Computed values

| Compound | Symmetry | System | Functional | Remark | Density of states within about 0.4 eV of the Fermi level [states/eV per atom] | Largest spin moment on one atom [μB] | Largest orbital moment on one atom, in size [μB] |
|---|---|---|---|---|---|---|---|
| tetragonal Fe₂Ge₂Yb | I4/mmm | spins ferromagnetic | PBEsol+SOC | 4f moments left out | 0.875 | 1.835 | 0.059 |